First-principles data

| crystal | symmetry | case | method | remark | result |
|---|---|---|---|---|---|
| ordered Hf₀.₅Ti₀.₅N | P3̄m1 | - | r2SCAN meta-GGA | - | electronic DOS in a window of about ±0.4 eV centered on the Fermi energy 0.363 states/eV per atom |
| L12 CoPd₃ | - | neutral Pd_Co center, 32-atom cell | DFT (PBE) | - | electronic DOS in a window of about ±0.4 eV centered on the Fermi energy 1.411 states/eV per atom; near-EF spin polarization -58.50 %; largest on-site spin moment 2.106 μB |
| MnCo | Pm3̄m | Pt_Co center, 1 in 16 | DFT (PBEsol) | - | electronic DOS in a window of about ±0.4 eV centered on the Fermi energy 0.845 states/eV per atom; near-EF spin polarization 72.62 %; total spin magnetic moment of the cell 64.96 μB; largest on-site spin moment 2.835 μB |
| spinel LiTi2O4 | Fd-3m | - | SCAN | - | electronic DOS in a window of about ±0.4 eV centered on the Fermi energy 0.338 states/eV per atom |
| HfZrTi₄N₆ | C2/m | - | DFT (PBEsol) | - | electronic DOS in a window of about ±0.4 eV centered on the Fermi energy 0.399 states/eV per atom |
| SnSi3C2Ge2 | Pmm2 | Bi substituting for Ge (2-fold site), under +3% of biaxial strain in the (001) plane (on the ordered crystal's own axes), 12.5% Bi | DFT-LDA | - | electronic DOS in a window of about ±0.4 eV centered on the Fermi energy 0.226 states/eV per atom |
| ordered TiGa₀.₅Al₀.₅ | Cmmm | under +0.75% of biaxial strain in the (100) plane ({100} on the underlying tetragonal axes) | DFT (PBEsol) | - | electronic DOS in a window of about ±0.4 eV centered on the Fermi energy 0.814 states/eV per atom |
| Au3CdSn | P3m1 | - | DFT (PBEsol) | - | electronic DOS in a window of about ±0.4 eV centered on the Fermi energy 0.302 states/eV per atom |
| ordered PdTe₀.₅Se₁.₅ | Pc | - | rev-vdW-DF2 | - | electronic DOS in a window of about ±0.4 eV centered on the Fermi energy 0.585 states/eV per atom |
| Ru₅Pt | Pmmn | - | optB88-vdW | - | electronic DOS in a window of about ±0.4 eV centered on the Fermi energy 0.956 states/eV per atom |
| Ca₂Mg₃Si | R3̄m | Sb_Si center, 1 in 4 | DFT (PBE) | - | electronic DOS in a window of about ±0.4 eV centered on the Fermi energy 0.614 states/eV per atom |
| RbCu₄S₃ | P4/mmm | neutral V_Cu center, 32-atom cell | DFT-LDA | doubtful | electronic DOS in a window of about ±0.4 eV centered on the Fermi energy 0.505 states/eV per atom |
| PtNi₃Si₄ | Pm | Au_Ni center (site 2 of 3), 8.33% Au | DFT (PBEsol) | - | electronic DOS in a window of about ±0.4 eV centered on the Fermi energy 0.293 states/eV per atom |
| SnSi₂Ge₃ | P3m1 | Sb_Ge center (next to 1 Si and 3 Sn), 1 in 12 | DFT (PBE) | doubtful | electronic DOS in a window of about ±0.4 eV centered on the Fermi energy 0.171 states/eV per atom |
| VAl | P4/mmm | Ga substituting for Al, 25% Ga | r2SCAN meta-GGA | - | electronic DOS in a window of about ±0.4 eV centered on the Fermi energy 0.659 states/eV per atom |
| VNiSi | F4̄3m | neutral interstitial vanadium, 24-atom cell | WC | doubtful: the average over energy may be far from the value at the Fermi level itself, and can even change the other way | electronic DOS in a window of about ±0.4 eV centered on the Fermi energy 1.046 states/eV per atom |